Calculated properties

Within DFT-HSE06, S on N's site in beta-Si3N4 (P63/m) (on the N site with 3 Si neighbours at a mean 1.74 Å, net spin 1 μB at charge -2 and 0 μB at charge -3, in a metastable form at charge -2) (remark: it has rearranged away from the named sites; one charge is never the lowest (negative U); such barriers missed their lab check, and real ones can be far lower) is found to have a classical electron-capture energy barrier from the crossing of the configuration-coordinate curves, initial charge -2 of 0.02 eV, a Marcus-theory energy barrier to electron capture, initial charge -2 of 0.03 eV and a Marcus barrier for valence-band hole capture by the -3 charge state of 1.63 eV.
Within DFT-HSE06, substitutional iridium on the gallium site in GaN (N↑ − N↓ equivalent to 2 μB at q = 0 and 3 μB at q = -1) (remark: from an extrapolated curve; such barriers missed their lab check, and real ones can be far lower) is found to have a height of the crossing point above the initial-state minimum in the configuration coordinate diagram, hole capture at q = -1 of 1.38 eV.
Within DFT-HSE06, a vacancy of Hf in HfO2 (Pca21) (net spin 0 μB at charge -2 and 1 μB at charge -3, in a metastable form at charge -3) (remark: a lower electronic state was found; one charge is never the lowest (negative U); one vibration describes it poorly; from an extrapolated curve; such barriers missed their lab check, and real ones can be far lower) is found to have a classical electron-capture energy barrier from the crossing of the configuration-coordinate curves, initial charge -2 of 0.05 eV, a Marcus-theory energy barrier to electron capture, initial charge -2 of 0.00 eV and a Marcus barrier for valence-band hole capture by the -3 charge state of 0.15 eV.
Within DFT-r2SCAN, substitutional osmium on the silicon site in low quartz (SiO2) (N↑ − N↓ equivalent to 2 μB at q = +2 and 1 μB at q = +1) (remark: the spin is unsure; such barriers missed their lab check, and real ones can be far lower) is found to have a height of the crossing point above the initial-state minimum in the configuration coordinate diagram, hole capture at q = +1 of 0.19 eV.
A pair made of substitutional lithium on the zinc site and a vacant indium site in InGaZnO4 (P2/m) (ordered-cation cell, In site, coordination number 6 (O), d_avg = 2.19 Å, M = 2 μB (q = 0), M = 1 μB (q = -1)) was studied in DFT-HSE06 (remark: the same atoms are lower as another defect; such barriers missed their lab check, and real ones can be far lower), where its classical electron-capture energy barrier from the crossing of the configuration-coordinate curves, initial charge 0 equals 0.12 eV.
A substitutional platinum dopant in Si (N↑ − N↓ equivalent to 0 μB at q = 0 and 1 μB at q = -1) was studied in DD-r2SCAN (remark: the spin is unsure; the carrier changes its orbital on the way; from an extrapolated curve; such barriers missed their lab check, and real ones can be far lower), where its classical electron-capture energy barrier from the crossing of the configuration-coordinate curves, initial charge 0 equals 0.05 eV.
Within DD-r2SCAN, substitutional palladium on the zinc site in ZnO (N↑ − N↓ equivalent to 2 μB at q = 0 and 1 μB at q = -1) (remark: from an extrapolated curve; such barriers missed their lab check, and real ones can be far lower) is found to have a height of the crossing point above the initial-state minimum in the configuration coordinate diagram, hole capture at q = -1 of 1.04 eV.
Within DFT-HSE06, molybdenum at an interstitial site in 4H-SiC (N↑ − N↓ equivalent to 1 μB at q = +1 and 0 μB at q = 0) (remark: such barriers missed their lab check, and real ones can be far lower) is found to have a classical electron-capture energy barrier from the crossing of the configuration-coordinate curves, initial charge +1 of 0.81 eV, a Marcus-theory energy barrier to electron capture, initial charge +1 of 0.49 eV and a Marcus barrier for valence-band hole capture by the 0 charge state of 1.52 eV.